First-principles data

According to HSE06, a Sr_{Ga} center in ZB gallium(III) arsenide has a dNN(Sr–As) at q = 0 of 2.80 Å, an off-centre displacement of the Sr atom at charge 0 of 1.02 Å, a dNN(Sr–As) at q = -1 of 2.82 Å and an off-centre displacement of the Sr atom at charge -1 of 0.96 Å.